Simulation summary

When a GeAsSe(001)/MgSc₂S₄(100) heterostructure is calculated with r2SCAN+rVV10 with HSE06 band edges, the barrier height for holes going from the film to the substrate is -0.25 eV and the barrier height for electrons going from the substrate to the film is -0.65 eV.
We ran r2SCAN on Yb3Ge5 on InGaAs2(110) and found that its areal energy density of the interface is -0.01 J m-2.
When Ge₂AsS₂ [C2/m] is calculated with r2SCAN+SOC (remark: The undoped crystal's own electrons and holes change the coefficient by 10 μV/K or more up to 10²¹ per cm³ at 300 K, up to 10²¹ at 600 K and up to 10²¹ at 900 K, and the second set's often at heavier doping and lower temperature too. Those values hang on the overlap, and on giving electrons and holes the same relaxation time. r2SCAN can close a real gap. HSE06 gives these bands no gap), the thermoelectric power of the undoped crystal along its least conducting principal axis at 300 K is 5 μV K⁻¹.
We ran r2SCAN on the 197Au Mössbauer spectrum of SrMgAu2Ge2 [P-3m1] and found that its Au quadrupole splitting is 2.44 mm/s, its EFG Vzz (Au) is 23.0 ×10²¹ V/m² and its electric field gradient asymmetry η at the gold nucleus is 0.00.